ruthenium monoaluminide (Pm-3m, #221), Ga diffusion by exchange with a vacancy, on the Ru sublattice, in a pair with one Ru vacancy; r²SCAN (remark: this method missed its lab check; an upper bound); activation energy of diffusion at a fixed vacancy concentration 2.15 eV